L12 Ni3Ge ((111)-plane biaxial strain: -4.5%, cell clamped out of plane) was studied in GGA-PBEsol (remark: doubtful: the average over energy may be far from the value at the Fermi level itself, and can even change the other way), where its density of states within about 0.2 eV of the Fermi energy equals 0.513 states/eV per atom.

Within MS2, hcp Lu (+1% (11-20) biaxial strain) is found to have a density of states within about 0.2 eV of the Fermi energy of 1.703 states/eV per atom, a Fermi velocity averaged over the Fermi surface of 2.915 10⁵ m/s, a strain energy of 1.439 meV atom⁻¹ and an average in-plane stress (σ_xx + σ_yy)/2 (tensile > 0) of 0.995 GPa.

Within GGA-PBEsol, Mn2CoGa (F-43m) (remark: doubtful) is found to have a density of states within about 0.2 eV of the Fermi energy of 0.296 states/eV per atom, a Fermi velocity averaged over the Fermi surface of 1.749 10⁵ m/s, a near-E_F spin polarization of 78.88 % and a largest local magnetic moment (spin contribution) of 2.585 μ_B.

SrPdNiZn (R3m) was studied in GGA-PBEsol, where its density of states within about 0.2 eV of the Fermi energy equals 0.633 states/eV per atom, its Fermi velocity averaged over the Fermi surface equals 4.340 10⁵ m/s, its arithmetic mean of the Voigt and Reuss shear moduli equals 21.21 GPa, its E_VRH equals 57.54 GPa, its stiffness matrix element C11 equals 157.9 GPa and its stiffness matrix element C12 equals 84.44 GPa.